DFT results

Formula; Space group; Functional; Volume per atom [Å3/atom]
LaAl2Si2; P-3m1; r2SCAN+rVV10; 21.6
orthorhombic RhMoP; Pnma, no. 62; r²SCAN; 13.6